At the r²SCAN+rVV10 shifted to the HSE06 gap level, KCaPuBr6 in P-31c shows a no(589 nm) of 1.70 and an index of refraction for c-polarized light (589 nm) of 1.68.
At the DFT-r2SCAN level, Ca3Zr2TaN6 in C2/m shows a bulk modulus K of 187 GPa.
According to DFT-r2SCAN, TiNiIrAl in F-43m has a shear elastic modulus of 88.3 GPa, a modulus of elasticity in tension of 233 GPa, a Poisson's ratio of 0.32, a calculated density of 10 g/cc, a K of 211 GPa and a universal anisotropy index A^U of 1.3.
According to DFT-r2SCAN, LuSF in R-3m has a DOS effective mass md* of the conduction band of 1.4 m0, an effective density of states for electrons at room temperature of 4.1e+19 cm^-3, an energy separation between the two lowest conduction bands of 2.04 eV, an effective hole mass of 0.80 m0, a valence band DOS mass of 1.4 m0 and a Nv at room temperature of 4.1e+19 cm^-3.
At the DFT-r2SCAN level, L12 CoNi3 in Pm-3m shows a formation energy of 0.02 eV per atom.
According to DFT-r2SCAN, La3Mg5 in Cmmm has an ε2^inter(3 eV) of 10 and an ε2^inter(5 eV) of 6.2.
At the DFT-r2SCAN level, TiV2Pd in Ama2 shows an unscreened plasma frequency of 1.74 eV, a square root of the mean-square Fermi velocity of 1.40 ×10⁵ m/s, a bulk resistivity × electron mean free path of 25.3 ×10⁻¹⁶ Ω m², a min. plasma freq. of 1.57 eV, a Drude plasma energy (maximum over directions) of 1.84 eV and a resistivity × MFP along the best axis of 22.4 ×10⁻¹⁶ Ω m².
According to DFT-r2SCAN, TaW6Mo5 in Immm has a Ta-5d N(EF) per eV per Ta atom of 0.28, a W-5d N(EF) per eV per W atom of 0.31 and a Mo-4d N(EF) per eV per Mo atom of 0.40.
At the DFT-HSE06 level, Ag3Ga(PO4)2 in C2/m shows a computed smallest direct gap of 3.39 eV and a computed band gap in the presence of spin-orbit coupling of 3.14 eV.
According to DFT-r2SCAN, NiIr in R-3m has a DOS at EF with SOC of 1.15 per eV per atom and a cohesive energy Ec including the spin-orbit interaction of 5.42 eV per atom.
According to r²SCAN+rVV10, TlPb2InBr6 in R3 has a per-atom electron population of the occupied Tl(6s) states of 2.0, a centre of gravity of the occupied Tl 6s states with respect to the top of the valence band of -3.88 eV, a per-atom electron population of the occupied Tl(6p) states of 0.8, a per-atom electron population of the occupied Pb(6s) states of 2.0, a centre of gravity of the occupied Pb 6s states with respect to the top of the valence band of -6.89 eV and a per-atom electron population of the occupied Pb(6p) states of 1.4.
At the DFT-r2SCAN level, EuZnSbF in P4/nmm shows a formation energy of -1.92 eV per atom.
At the DFT-HSE06 level, Tl2PaBr4Cl2 in C2/m shows a computed energy gap of 2.76 eV.
According to r²SCAN + spin-orbit coupling, Rb2PdTe2 in Immm has a valence-band spin-splitting energy of 0.00 meV, a spin-splitting parameter α of the valence band of 0.00 eV Å, a magnitude of the conduction-band spin splitting of 0.00 meV and a conduction-band spin-splitting coefficient α of 0.00 eV Å.
According to r²SCAN+rVV10, Y2Sc4Se9 in P-3c1 has an energy separation ΔE to the next valence band of 0.02 eV.
According to DFT-r2SCAN, SrAuScSe3 in Pnma has a shortest Au–Se distance of 2.60 Å, a shortest Sc–Se distance of 2.72 Å and a shortest Sr–Se distance of 3.10 Å.
According to DFT-r2SCAN, LaNi4In6 in I-42m has a reflectivity (450 nm) of 55 %, a reflectivity (550 nm) of 59 %, a reflectivity (633 nm) of 59 % and a reflectivity (650 nm) of 58 %.
At the DFT-r2SCAN level, La2Pt6AlGe in C2/m shows a shortest Pt–Ge distance of 2.46 Å, a shortest Pt–Al distance of 2.51 Å and a shortest La–Pt distance of 3.13 Å.
According to r²SCAN+rVV10, Ba4GaN in C2/m has a per-atom electron population of the occupied N(2p) states of 4.7 and a centre of gravity of the occupied N 2p states with respect to the Fermi energy of -2.04 eV.
At the DFT-r2SCAN level, La3RhAg2In3 in P-62m shows an ε2^inter(3 eV) of 11 and an ε2^inter(5 eV) of 6.5.
At the DFT-r2SCAN level, BaMgAu4In2 in R-3m shows an unscreened Drude ħω_p of 5.45 eV, a smallest principal value of unscreened ħω_p of 2.71 eV, an energy of the lowest plasmon mode of 9.71 eV, a plasmonic quality factor −ε1/ε2 at 633 nm of 0.24, a solar absorptance αs (opaque) of 30 % and a daylight transmittance of a 10 nm film of 19 %.
According to r²SCAN+rVV10, BaPtBi3 in Pmn21 (remark: metallic, and in good metals electrons carry most of the heat) has a K/G of 3.89, a longitudinal sound velocity vL of 2.73 km/s, a transverse elastic wave velocity vt of 1.19 km/s, a Debye-averaged speed of sound of 1.35 km/s, a Debye temperature TD of 128 K and a minimal lattice thermal conductivity (k_min) of 0.29 W/(m K).
According to r²SCAN+rVV10, K6AtCl5 in C2/m has a mh* (20° from c*) of 4.2 m0, a hole eff. mass (20° from a) of 15 m0 and a hole eff. mass (b direction) of 20 m0.
According to DFT-r2SCAN, LuAuSn in F-43m has a ⟨V_Bader⟩(Lu) of 15.8 Å^3, a ⟨V_Bader⟩(Au) of 28.5 Å^3 and a ⟨V_Bader⟩(Sn) of 27.7 Å^3.
At the r²SCAN+rVV10 level, Ra(H2PO2)2 in Ccce shows an electric field gradient Vzz at Ra of 16.5 ×10²¹ V/m², a ηQ(Ra) of 0.17, an electric field gradient Vzz at H of 1.65 ×10²¹ V/m², a ηQ(H) of 0.02, a H NQCC (absolute value) of 0.114 MHz and a position of the highest-frequency peak in the hydrogen NQR spectrum of 0.086 MHz.
At the DFT-r2SCAN level, CuNbO3Cl in P-1 shows a computed smallest direct gap of 1.08 eV.
According to DFT-r2SCAN, YZrRu2 in P4/mmm has an absorption cross section per unit volume of a small sphere in water from 400 to 700 nm of 13 μm²/μm³ and an absorption cross section per unit volume of a small sphere in water from 700 to 1350 nm of 6.6 μm²/μm³.
According to DFT-r2SCAN, K3AsF6 in P21/c has a formation energy of -2.67 eV per atom.
At the DFT-r2SCAN level, Ca2LuRuO6 in P21/c shows a ⟨V_Bader⟩(Ca) of 11.7 Å^3, a ⟨V_Bader⟩(Lu) of 11.4 Å^3, a ⟨V_Bader⟩(Ru) of 9.7 Å^3 and a ⟨V_Bader⟩(O) of 13.3 Å^3.
At the DFT-r2SCAN level, Fe2Rh3Cu in P4/mmm shows a ρλ along the worst axis of 16.4 ×10⁻¹⁶ Ω m² and a spin polarization of the current of 54 %.
According to r²SCAN+rVV10, K2LaInI6 in R3 has a ⟨V_Bader⟩(K) of 23.2 Å^3, a ⟨V_Bader⟩(La) of 23.3 Å^3, a ⟨V_Bader⟩(In) of 32.1 Å^3 and a ⟨V_Bader⟩(I) of 57.5 Å^3.
According to r²SCAN shifted to the HSE06 gap, BaH(OH) in P4/nmm has a no(589 nm) of 1.89 and an index of refraction for c-polarized light (589 nm) of 1.91.